Computed values

ZrPt2O6 (P-31m); r2SCAN; theoretical least direct gap with spin-orbit coupling: 1.74 eV
AlGaAu2Se4 (I-4); r²SCAN+rVV10; theoretical least direct gap with spin-orbit coupling: 0.10 eV
Na3ThP3O11 (P-1); r2SCAN; theoretical least direct gap with spin-orbit coupling: 5.70 eV
Nb4Bi5AgO18 (Cm); r2SCAN; theoretical least direct gap with spin-orbit coupling: 2.45 eV
K2CsSbI6 (R3); r²SCAN+rVV10; theoretical least direct gap with spin-orbit coupling: 2.60 eV
Ca5Te3O14 (Cmce); r2SCAN; theoretical least direct gap with spin-orbit coupling: 2.73 eV
Tl2Ac2ZrSe6 (C2/m); r²SCAN+rVV10; theoretical least direct gap with spin-orbit coupling: 1.81 eV
thorium diselenide (Pnma); r²SCAN+rVV10; theoretical least direct gap with spin-orbit coupling: 0.76 eV